Calculations on Ca2Ni4ZnGe3 [P-4m2] with r²SCAN yield an electron occupation of the 4p subshell per germanium atom of 3.5 and an EF-referenced center of mass of the occupied Ge 4p partial DOS of -3.23 eV.
Calculations on AgNbMoO6 [P-31c] with r²SCAN yield an electron occupation of the 4d subshell per silver atom of 9.8, a VBM-referenced center of mass of the occupied Ag 4d partial DOS of -1.57 eV, an electron occupation of the 4d subshell per niobium atom of 2.5, a VBM-referenced center of mass of the occupied Nb 4d partial DOS of -5.11 eV, an electron occupation of the 4d subshell per molybdenum atom of 3.3 and a VBM-referenced center of mass of the occupied Mo 4d partial DOS of -5.61 eV.
Calculations on KV(CO3)(PO4) [P21] with r²SCAN+U yield an electron occupation of the 3p subshell per potassium atom of 6.0, a VBM-referenced center of mass of the occupied K 3p partial DOS of -11.64 eV, an electron occupation of the 3d subshell per vanadium atom of 2.9, a VBM-referenced center of mass of the occupied V 3d partial DOS of -3.12 eV, an electron occupation of the 2p subshell per carbon atom of 1.4 and a VBM-referenced center of mass of the occupied C 2p partial DOS of -5.94 eV.
Calculations on K2AgSnCl8 [P-1] with r²SCAN+rVV10 yield an electron occupation of the 3p subshell per potassium atom of 6.0, a VBM-referenced center of mass of the occupied K 3p partial DOS of -11.75 eV, an electron occupation of the 4d subshell per silver atom of 9.5, a VBM-referenced center of mass of the occupied Ag 4d partial DOS of -3.07 eV, an electron occupation of the 5s subshell per tin atom of 1.1 and a VBM-referenced center of mass of the occupied Sn 5s partial DOS of -8.52 eV.
Calculations on TlNpS2F [P21/m] with r²SCAN+rVV10 yield an electron occupation of the 5f subshell per neptunium atom of 3.9, a VBM-referenced center of mass of the occupied Np 5f partial DOS of -0.78 eV, an electron occupation of the 3p subshell per sulfur atom of 4.5, a VBM-referenced center of mass of the occupied S 3p partial DOS of -1.99 eV, an electron occupation of the 2p subshell per fluorine atom of 5.4 and a VBM-referenced center of mass of the occupied F 2p partial DOS of -4.96 eV.
Calculations on Sr2Pd3InAs4 [P-4m2] with r²SCAN yield an electron occupation of the 4d subshell per palladium atom of 9.3, an EF-referenced center of mass of the occupied Pd 4d partial DOS of -3.33 eV, an electron occupation of the 5s subshell per indium atom of 1.1, an EF-referenced center of mass of the occupied In 5s partial DOS of -6.44 eV, an electron occupation of the 5p subshell per indium atom of 1.9 and an electron occupation of the 4s subshell per arsenic atom of 1.7.
With r²SCAN+rVV10, we obtain for ordered BaAgAs0.5P0.5 [P-6m2] an electron occupation of the 5p subshell per barium atom of 6.0, a VBM-referenced center of mass of the occupied Ba 5p partial DOS of -13.82 eV, an electron occupation of the 4d subshell per silver atom of 9.8, a VBM-referenced center of mass of the occupied Ag 4d partial DOS of -5.23 eV, an electron occupation of the 4s subshell per arsenic atom of 1.8 and a VBM-referenced center of mass of the occupied As 4s partial DOS of -10.73 eV.
Calculations on AgAu6Sb [Fmmm] with r²SCAN yield an electron occupation of the 4d subshell per silver atom of 9.9, an EF-referenced center of mass of the occupied Ag 4d partial DOS of -4.80 eV, an electron occupation of the 5d subshell per gold atom of 9.8, an EF-referenced center of mass of the occupied Au 5d partial DOS of -4.42 eV, an electron occupation of the 5s subshell per antimony atom of 1.9 and an EF-referenced center of mass of the occupied Sb 5s partial DOS of -9.44 eV.
With r²SCAN+rVV10, we obtain for Zn4MnTe5 [Cm] an electron occupation of the 5p subshell per tellurium atom of 5.0 and a VBM-referenced center of mass of the occupied Te 5p partial DOS of -2.42 eV.
Calculations on HgIn4I2Br2 [C2/m] with r²SCAN+rVV10 yield an electron occupation of the 5d subshell per mercury atom of 9.9, a VBM-referenced center of mass of the occupied Hg 5d partial DOS of -7.34 eV, an electron occupation of the 5s subshell per indium atom of 1.8, a VBM-referenced center of mass of the occupied In 5s partial DOS of -4.24 eV, an electron occupation of the 5p subshell per indium atom of 1.2 and an electron occupation of the 5p subshell per iodine atom of 5.2.
With r²SCAN, we obtain for Ca3In2(SeO3)6 [R-3c] an electron occupation of the 5s subshell per indium atom of 0.5, a VBM-referenced center of mass of the occupied In 5s partial DOS of -5.66 eV, an electron occupation of the 5p subshell per indium atom of 0.8, a VBM-referenced center of mass of the occupied In 5p partial DOS of -4.19 eV, an electron occupation of the 4p subshell per selenium atom of 2.1 and a VBM-referenced center of mass of the occupied Se 4p partial DOS of -4.72 eV.
Calculations on CrCmOS2 [C2/m] with r²SCAN yield an electron occupation of the 3d subshell per chromium atom of 4.4, a VBM-referenced center of mass of the occupied Cr 3d partial DOS of -2.49 eV, a Cm 6d electron count per atom (filled states) of 1.3, a centre of the filled Cm 6d band with respect to the valence band maximum of -3.90 eV, a Cm 5f electron count per atom (filled states) of 7.1 and a centre of the filled Cm 5f band with respect to the valence band maximum of -2.52 eV.
Calculations on SrPt3Si2 [P63/mmc] with r²SCAN yield an electron occupation of the 5d subshell per platinum atom of 9.0, an EF-referenced center of mass of the occupied Pt 5d partial DOS of -4.03 eV, an electron occupation of the 3p subshell per silicon atom of 3.0 and an EF-referenced center of mass of the occupied Si 3p partial DOS of -4.21 eV.
With r²SCAN+rVV10, we obtain for V(SO4)F3 [Pbcn] an electron occupation of the 3d subshell per vanadium atom of 2.7, a VBM-referenced center of mass of the occupied V 3d partial DOS of -4.89 eV, an electron occupation of the 3p subshell per sulfur atom of 1.3, a VBM-referenced center of mass of the occupied S 3p partial DOS of -5.81 eV, an electron occupation of the 2p subshell per oxygen atom of 4.7 and a VBM-referenced center of mass of the occupied O 2p partial DOS of -2.82 eV.
With r²SCAN+U, we obtain for Cu2CoO4 [Fd-3m] an electron occupation of the 3d subshell per copper atom of 9.0, an EF-referenced center of mass of the occupied Cu 3d partial DOS of -5.21 eV, an electron occupation of the 3d subshell per cobalt atom of 7.1, an EF-referenced center of mass of the occupied Co 3d partial DOS of -3.13 eV, an electron occupation of the 2p subshell per oxygen atom of 5.1 and an EF-referenced center of mass of the occupied O 2p partial DOS of -3.83 eV.
Calculations on Hf2PdCu3Al2 [P-4m2] with r²SCAN yield an electron occupation of the 5d subshell per hafnium atom of 3.3, an EF-referenced center of mass of the occupied Hf 5d partial DOS of -2.97 eV, an electron occupation of the 4d subshell per palladium atom of 9.2, an EF-referenced center of mass of the occupied Pd 4d partial DOS of -4.20 eV, an electron occupation of the 3d subshell per copper atom of 9.7 and an EF-referenced center of mass of the occupied Cu 3d partial DOS of -3.82 eV.
Calculations on Ca3AlN3 [P21/c] with r²SCAN yield an electron occupation of the 3p subshell per aluminum atom of 0.9, a VBM-referenced center of mass of the occupied Al 3p partial DOS of -2.34 eV, an electron occupation of the 2p subshell per nitrogen atom of 4.8 and a VBM-referenced center of mass of the occupied N 2p partial DOS of -1.29 eV.
With r²SCAN, we obtain for WMn4Al3 [P4/mmm] an electron occupation of the 5d subshell per tungsten atom of 4.9, an EF-referenced center of mass of the occupied W 5d partial DOS of -3.40 eV, an electron occupation of the 3d subshell per manganese atom of 6.0, an EF-referenced center of mass of the occupied Mn 3d partial DOS of -2.19 eV, an electron occupation of the 3p subshell per aluminum atom of 2.4 and an EF-referenced center of mass of the occupied Al 3p partial DOS of -3.86 eV.
With r²SCAN+rVV10, we obtain for CsC2N2I3 [Pmmn] an electron occupation of the 5p subshell per iodine atom of 5.0 and a VBM-referenced center of mass of the occupied I 5p partial DOS of -1.37 eV.
Calculations on CaIn6Sn [P4/mmm] with r²SCAN yield an electron occupation of the 5p subshell per tin atom of 2.2 and an EF-referenced center of mass of the occupied Sn 5p partial DOS of -3.40 eV.
With r²SCAN, we obtain for VRuRhIr [Pmmm] an electron occupation of the 5d subshell per iridium atom of 7.8 and an EF-referenced center of mass of the occupied Ir 5d partial DOS of -3.54 eV.
With r²SCAN, we obtain for Ni2RhTe4 [P-1] an electron occupation of the 5p subshell per tellurium atom of 4.2 and an EF-referenced center of mass of the occupied Te 5p partial DOS of -3.87 eV.
With r²SCAN+rVV10, we obtain for Na3Sr3GaP4 [P63mc] an electron occupation of the 4s subshell per gallium atom of 1.0, a VBM-referenced center of mass of the occupied Ga 4s partial DOS of -7.19 eV, an electron occupation of the 4p subshell per gallium atom of 2.1, an electron occupation of the 3p subshell per phosphorus atom of 4.6 and a VBM-referenced center of mass of the occupied P 3p partial DOS of -1.44 eV.
Calculations on Ac5GaTe8 [I-4] with r²SCAN+rVV10 yield an electron occupation of the 5s subshell per tellurium atom of 1.6, a VBM-referenced center of mass of the occupied Te 5s partial DOS of -10.30 eV, an electron occupation of the 5p subshell per tellurium atom of 4.4 and a VBM-referenced center of mass of the occupied Te 5p partial DOS of -1.95 eV.